When Pb2O3 (P21/c) is calculated with r²SCAN, the mean phonon frequency (Pb) is 104 cm-1 and the mean phonon frequency (O) is 346 cm-1.

When Nb2O3 (C2/c) is calculated with r²SCAN, the mean phonon frequency is 372 cm-1, the Debye temperature of the mean phonon frequency is 713 K, the widest phonon gap is 31 cm-1, the zero point energy is 69.1 meV/atom and the isochoric specific heat at 298 K is 0.404 J/(g K).

We ran r²SCAN+rVV10 on O2 Te1 (P-1) and found that its mean phonon frequency (Te) is 176 cm-1 and its mean phonon frequency (O) is 402 cm-1.

When tantalum iron phosphide (Ta4FeP) (P4/mcc) is calculated with r²SCAN, the mean phonon frequency (Ta) is 127 cm-1, the mean phonon frequency (Fe) is 213 cm-1 and the mean phonon frequency (P) is 317 cm-1.

We ran r²SCAN+rVV10 on Bi2 O5 Te1 (Aem2) and found that its mean phonon frequency (Bi) is 105 cm-1, its mean phonon frequency (Te) is 181 cm-1 and its mean phonon frequency (O) is 371 cm-1.

We ran r²SCAN on L12 MgAg3 (Pm-3m) and found that its mean phonon frequency (Mg) is 206 cm-1 and its mean phonon frequency (Ag) is 100 cm-1.

We ran r²SCAN on Ge1 Li2 O4 Rb2 (P-1) and found that its mean phonon frequency (Rb) is 85 cm-1, its mean phonon frequency (Li) is 443 cm-1, its mean phonon frequency (Ge) is 289 cm-1 and its mean phonon frequency (O) is 402 cm-1.

We ran r²SCAN on beta-Li3PO4 and found that its mean phonon frequency (Li) is 431 cm-1, its mean phonon frequency (P) is 643 cm-1 and its mean phonon frequency (O) is 513 cm-1.

We ran r²SCAN on copper indium tin sulfide (CuInSnS4) (Imma) and found that its mean phonon frequency (Cu) is 106 cm-1, its mean phonon frequency (In) is 122 cm-1, its mean phonon frequency (Sn) is 134 cm-1 and its mean phonon frequency (S) is 254 cm-1.

We ran r²SCAN on La3MnFeS7 (P63) and found that its mean phonon frequency (La) is 102 cm-1, its mean phonon frequency (Mn) is 143 cm-1, its mean phonon frequency (Fe) is 214 cm-1 and its mean phonon frequency (S) is 220 cm-1.

We ran r²SCAN on zirconium vanadium selenide (ZrV2Se4) (Cm) and found that its mean phonon frequency (Zr) is 163 cm-1, its mean phonon frequency (V) is 189 cm-1 and its mean phonon frequency (Se) is 158 cm-1.

We ran r²SCAN+rVV10 on RbK3Au2As2 (Pm) and found that its mean phonon frequency (Rb) is 78 cm-1, its mean phonon frequency (K) is 104 cm-1, its mean phonon frequency (Au) is 69 cm-1 and its mean phonon frequency (As) is 141 cm-1.

When strontium cobalt nitride (SrCoN3) (C2/m) is calculated with r²SCAN, the mean phonon frequency (Sr) is 124 cm-1, the mean phonon frequency (Co) is 263 cm-1 and the mean phonon frequency (N) is 553 cm-1.

We ran r²SCAN+rVV10 on SrCd2As2 (P-3m1) and found that its mean phonon frequency (Sr) is 110 cm-1, its mean phonon frequency (Cd) is 96 cm-1 and its mean phonon frequency (As) is 149 cm-1.

When Rb2MnS2 (Ibam) is calculated with r²SCAN+rVV10, the mean phonon frequency (Rb) is 77 cm-1, the mean phonon frequency (Mn) is 172 cm-1 and the mean phonon frequency (S) is 198 cm-1.

We ran r²SCAN on magnesium cobalt chromium sulfide (Mg2CoCr3S8) (R-3m) and found that its mean phonon frequency (Mg) is 268 cm-1, its mean phonon frequency (Co) is 232 cm-1, its mean phonon frequency (Cr) is 239 cm-1 and its mean phonon frequency (S) is 271 cm-1.

When cesium lithium manganese oxide (Cs2LiMnO4) (Cmc21) is calculated with r²SCAN+U, the mean phonon frequency (Cs) is 66 cm-1, the mean phonon frequency (Li) is 418 cm-1, the mean phonon frequency (Mn) is 359 cm-1 and the mean phonon frequency (O) is 384 cm-1.

We ran r²SCAN on bismuth zinc oxide (BiZnO3) (R3) and found that its mean phonon frequency (Bi) is 126 cm-1, its mean phonon frequency (Zn) is 153 cm-1 and its mean phonon frequency (O) is 364 cm-1.

We ran r²SCAN on silver indium chromium selenide (AgInCr4Se8) (F-43m) and found that its mean phonon frequency (Ag) is 91 cm-1, its mean phonon frequency (In) is 125 cm-1, its mean phonon frequency (Cr) is 221 cm-1 and its mean phonon frequency (Se) is 158 cm-1.

We ran r²SCAN+rVV10 on Ba3 S7 Sb2 (C2/c) and found that its mean phonon frequency (Ba) is 87 cm-1, its mean phonon frequency (Sb) is 120 cm-1 and its mean phonon frequency (S) is 211 cm-1.

We ran r²SCAN on lutetium zirconium oxide (Lu4Zr3O12) (P1) and found that its mean phonon frequency (Lu) is 137 cm-1, its mean phonon frequency (Zr) is 224 cm-1 and its mean phonon frequency (O) is 433 cm-1.

When Ba2 Bi2 O2 Te3 (C2/m) is calculated with r²SCAN+rVV10, the mean phonon frequency (Ba) is 94 cm-1, the mean phonon frequency (Bi) is 82 cm-1, the mean phonon frequency (O) is 339 cm-1 and the mean phonon frequency (Te) is 84 cm-1.

We ran r²SCAN+U on chromium tungsten oxide (CrWO3) (P21/c) and found that its mean phonon frequency (Cr) is 288 cm-1, its mean phonon frequency (W) is 164 cm-1 and its mean phonon frequency (O) is 451 cm-1.

We ran r²SCAN+U on Cr1 Cu1 O6 Sb1 (P42nm) and found that its mean phonon frequency is 395 cm-1, its Debye temperature of the mean phonon frequency is 758 K, its widest phonon gap is 6 cm-1, its zero point energy is 73.5 meV/atom and its isochoric specific heat at 298 K is 0.493 J/(g K).